First-principles data

α-cristobalite SiO2(101) with 4.9 single silanols per nm², etch step (*CH2)SiF(CH3)2 + H2O(g) → *CH3 + SiF(CH3)2(OH)(g) (H2O breaking the last Si-C back bond), 1.63 nm² cell by transition-state theory on r2SCAN+rVV10 (remark: this method missed its lab check on barriers) → base-10 logarithm of the reaction rate in s⁻¹ per unoccupied site, starting from the gaseous reactant at 1 Torr and 25 °C -22.6, base-10 logarithm of the reaction rate in s⁻¹ per unoccupied site, starting from the gaseous reactant at 1 Torr and 250 °C -11.9, base-10 logarithm of the reaction rate in s⁻¹ per unoccupied site, starting from the gaseous reactant at 1 Torr and 600 °C -6.1, log10 of the elementary-step rate constant in s⁻¹ from the adsorbed state at T = 25 °C -21.4, log10 of the elementary-step rate constant in s⁻¹ from the adsorbed state at T = 250 °C -6.7, log10 of the elementary-step rate constant in s⁻¹ from the adsorbed state at T = 600 °C 1.2
Ge(111) capped by a monolayer of H, one on each topmost Ge, etch step (*Ge)3Ge(NH2) + HF(g) → (*Ge)2GeF(NH2) + *GeH (HF breaking the Ge-Ge back bond), 1.25 nm² surface cell by transition-state theory on rev-vdW-DF2//r2SCAN+rVV10 (remark: r2SCAN+rVV10 missed its lab check on barriers; a higher saddle may lie on the way; a lower path may exist) → log10 of the rate per vacant site in s⁻¹ for barrier crossing from the gas phase, 1 Torr and 25 °C -23.3, log10 of the rate per vacant site in s⁻¹ for barrier crossing from the gas phase, 1 Torr and 250 °C -12.1, log10 of the rate per vacant site in s⁻¹ for barrier crossing from the gas phase, 1 Torr and 600 °C -6.0, log10 k$_{ads}$→TS (s⁻¹) at 25 °C, adsorbed state as reactant -23.1, log10 k$_{ads}$→TS (s⁻¹) at 250 °C, adsorbed state as reactant -7.6, log10 k$_{ads}$→TS (s⁻¹) at 600 °C, adsorbed state as reactant 0.7